DFT results

Formula & Case & Method & Remark & Result \\
\hline
third intermediate in the aqueous cleavage of the Si-O bond of SiF3-OSiH3 (a cluster model of SiO2) by OH⁻ with N(CH3)4⁺ & 3 further explicit waters, etchant at 1 mol/L, its parts already together, associative path; at this point: adduct & B3LYP-D4/C-PCM & - & interatomic distance r(Si-O) for the bond to the departing group 2.004 angstrom \\
amorphous Si₃N₄, surface groups: 4.3 NH₂/nm² + 4.3 NH/nm² & reaction [CH3O3S]* + Ru(tmm)(CO)3 → [CH3O3S]Ru(tmm)(CO)2* + CO (Ru(tmm)(CO)3 = tricarbonyl(trimethylenemethane)ruthenium) at a full inhibitor layer of methanesulfonic acid (bound by MeSO3H + NH2* → CH3SO3* + NH3; 3.4 per nm²), less one molecule per cell,, 1.16 nm² cell, gas at 10 Pa & transition-state theory on rev-vdW-DF2//r2SCAN+rVV10 & not checked against measurements; an unconfirmed saddle; its edge-sharing tetrahedra may be unusually reactive; one patch of a glass that a learned potential made; the slab has a lower form; with estimated vibrations & log10(net TOF / s⁻¹) at 150 °C, without competing reactions -16.6; log10(net TOF / s⁻¹) at 250 °C, without competing reactions -13.5; log10(net TOF / s⁻¹) at 350 °C, without competing reactions -11.3 \\
excess Cu atom in non-crystalline Ge₂As₃Se₅ & Fermi level at mid-gap & DD-PBE0 on r2SCAN geometries & not checked against measurements; a learned potential made the glass; the guest binds to a flaw of the glass in some cells & energetically favored charge state 1 e \\
amorphous oxide with a metal composition of In:Ga:Zn = 2:1:1 & O atom (bonded to 1 In, 1 Ga and 2 Zn; to 1 In, 1 Ga and 1 Zn without the defect; 3.39 Å from the defect) at interstitial H (charge -1; as a hydroxyl; nearest metals Ga at 2.3 Å, Zn at 2.5 Å, In at 2.7 Å, In at 2.8 Å and Zn at 2.8 Å) & HSE06 on r2SCAN geometries & such values missed their lab check; a learned potential made the glass; it may ionize in a larger cell; metals trap two of the electrons, and in HSE06 such forms are almost never as stable as charge +1; includes a lasting rearrangement of the glass & C_Q(¹⁷O) 3.45 MHz \\
amorphous In-Ga-Zn oxide (In:Ga:Zn = 1:1:2) & Zn atom (neighbours O at 1.93, 1.95, 1.95 and 2.12 Å; H at 1.96 Å; nearest metal Zn at 2.98 Å; 1.96 Å from the defect) at interstitial H (charge 0; as H on metal; nearest metals Zn at 1.7 Å, Zn at 2.0 Å, Ga at 2.6 Å, Ga at 3.3 Å and In at 3.3 Å) & LAK on r2SCAN geometries & a learned potential made the glass; the structure isn't a minimum in HSE06; the isotropic part lacks core polarization; this form is never the stable one in HSE06 & A_iso(⁶⁷Zn) -35.9 MHz; principal ⁶⁷Zn hyperfine coupling constant of smallest magnitude -26.6 MHz; zinc-67 principal hyperfine parameter A of intermediate magnitude -38.2 MHz; largest-magnitude principal value of the ⁶⁷Zn hyperfine tensor -42.9 MHz \\
Σ5 (430)/(100)[001] asymmetric tilt grain boundary in CsCl-type RhAl & - & GGA-PBEsol & not checked against measurements & grain-boundary energy, γGB 1.656 J/m^2 \\
gas-phase reaction BH2(iPr) → BH2 + iPr & - & PBE0-D3(BJ) & - & B-C bond length to the leaving ligand in the reactant 1.546 angstrom; total Wiberg-Mayer bond order to the leaving ligand 1.06; k_rel (relaxed force constant) of the bond undergoing dissociation 355 N/m; net charge on the dissociating ligand in the undissociated reactant from Bader analysis -0.65 e; electronic dissociation energy to frozen fragments 464 kJ mol⁻¹ \\
gas-phase dissociation ZnCl(OPh) → ZnCl + OPh & - & PBE0-D3(BJ)//ωB97X-D3(BJ) & not checked against measurements & bond dissociation energy at 0 K 2.74 eV \\